Ga dangling bond back-bonded to three N atoms near the interface of SiO$_{2}$ on the polar faces of Al$_{0.25}$Ga$_{0.75}$N, 0.6 Å into the Al0.25Ga0.75N from interface 1, the metal face, (0001), of Al0.25Ga0.75N against SiO2, total charge 0, reaction: Ga• + HCl → Ga-Cl + H by r2SCAN (remark: one path at one site in one model; the released atom ends up bonded, not free; an end point may not be fully relaxed; may include a change elsewhere in the stack; the path dips below its start; not checked against measurements) → energy change of the reaction (products minus reactants) -0.54 eV
bare, unpassivated (110) RuAl, surface Ru atom (bonded to 6 Al and 4 Ru, and to 2 C of the adsorbate; 0.2 Å above the adsorbate-free surface's top heavy atom) beside reacted tricarbonyl(2,3-dimethylbutadiene)ruthenium (split into C8H10O2Ru (on Al and Ru) and CO (on Ru)), coverage 1.00 per nm² by r2SCAN on r2SCAN+rVV10 geometries (remark: other products may be lower) → ground-state partial charge on Ru from Bader analysis -0.89 e, Ru Bader charge (core-hole state, incl. hole charge) -0.92 e
gaseous CoCl2(OMe2), name: dichloro(dimethyl ether)cobalt by ωB97M-V without VV10//ωB97X-D3(BJ) (remark: not checked against measurements) → mean static electronic polarizability ⟨α⟩ 12.9 Å³
CH$_{3}$NH* → CH$_{3}$* + NH* on Al/Ni-terminated NiAl(110) by rev-vdW-DF2 (remark: this method missed its lab check) → activation energy from the adsorbed reactant 1.66 eV